Computed values

Calculations on a (111)-oriented surface of BeNiP (F$\bar{4}$3m) with the study of adsorption in HSE06+D4 (starting from r2SCAN's structures) yield an E$_{ads}$(Cl) from HSE06+D4 of -1.27 eV, an adsorption energy E$_{ads}$ of OH calculated using HSE06 with the D4 dispersion correction of -0.68 eV and a HSE06+D4 adsorption energy difference ΔE_Cl* − ΔE_OH* of -0.60 eV.
Calculations on a (100)-oriented surface of Ti$_{20}$Li$_{9}$N$_{30}$ (C2) with the study of adsorption in HSE06+D4 (starting from r2SCAN's structures) yield an E$_{ads}$(Cl) from HSE06+D4 of -2.97 eV.
Calculations on a (110)-oriented surface of ZnMg$_{2}$ (Ibam) with the study of adsorption in HSE06+D4 (starting from r2SCAN's structures) yield an E$_{ads}$(Cl) from HSE06+D4 of -2.00 eV, an adsorption energy E$_{ads}$ of OH calculated using HSE06 with the D4 dispersion correction of -1.59 eV and a HSE06+D4 adsorption energy difference ΔE_Cl* − ΔE_OH* of -0.41 eV.
Calculations on a (111)-oriented surface of Cr$_{3}$Ta$_{3}$C (Fd$\bar{3}$m) with the study of adsorption in HSE06+D4 (starting from r2SCAN's structures) yield an E$_{ads}$(Cl) from HSE06+D4 of -3.26 eV, an adsorption energy E$_{ads}$ of OH calculated using HSE06 with the D4 dispersion correction of -2.75 eV and a HSE06+D4 adsorption energy difference ΔE_Cl* − ΔE_OH* of -0.51 eV.
Calculations on the (0001) surface of Ti5Ag4 (P3m1) with the study of adsorption in HSE06+D4 (starting from r2SCAN's structures) (remark: on one of two sides that nearly tie) yield an E$_{ads}$(Cl) from HSE06+D4 of -0.79 eV.
Calculations on a (10$\bar{1}$0)-oriented surface of AlTi$_{2}$N (P6$_{3}$/mmc) with the study of adsorption in HSE06+D4 (starting from r2SCAN's structures) yield an E$_{ads}$(Cl) from HSE06+D4 of -2.30 eV.
With the study of adsorption in HSE06+D4 (starting from r2SCAN's structures), we obtain for the (100) surface of NiPS (P213) an E$_{ads}$(Cl) from HSE06+D4 of -0.79 eV, an adsorption energy E$_{ads}$ of OH calculated using HSE06 with the D4 dispersion correction of -0.67 eV and a HSE06+D4 adsorption energy difference ΔE_Cl* − ΔE_OH* of -0.12 eV.
With the study of adsorption in HSE06+D4 (starting from r2SCAN's structures), we obtain for a (010)-oriented surface of Ti$_{2}$ScSi$_{6}$ (Cmcm) an E$_{ads}$(Cl) from HSE06+D4 of -1.20 eV, an adsorption energy E$_{ads}$ of OH calculated using HSE06 with the D4 dispersion correction of -0.61 eV and a HSE06+D4 adsorption energy difference ΔE_Cl* − ΔE_OH* of -0.59 eV.